DFT results

At the HSE level, silver bismuth fluoride (Ag2BiF5) [Pnma] shows a magnetic moment of 0.0 μ_B/atom.

At the r²SCAN level, scandium hafnium germanide (Sc2Hf3Ge4) [Pnma] (remark: the magnetic order is undecided) shows a magnetic moment of 0.1 μ_B/atom.

At the GGA-PBEsol level, magnesium tungstate (MgWO4) [C2] shows a magnetic moment of 0.0 μ_B/atom.

According to r²SCAN, NaAlSi2As4 [I-4] has a magnetic moment of 0.0 μ_B/atom.

According to r²SCAN, titanium tungsten molybdenum carbide (Ti2WMoC4) [P6_3mc] has a magnetic moment of 0.0 μ_B/atom.

According to r2SCAN+rVV10, Li2Mg2Hg3Al2S9 [P1] has a magnetic moment of 0.0 μ_B/atom.

According to r²SCAN, iron aluminum chromium oxide (FeAlCrO4) [P4_122] has a magnetic moment of 0.1 μ_B/atom.

According to r²SCAN, Li2CdSiSe4 [I-4] has a magnetic moment of 0.0 μ_B/atom.